DFT results

| formula | symmetry | theory | result |
|---|---|---|---|
| PbB2Se4 | P21/c | G0W0 from r2SCAN | computed excess of the least direct gap over the band gap by G0W0, before the exciton 0.02 eV |
| VTiH4 | R-3m, no. 166 | PBEsol | volume 6.5 Å³ per atom |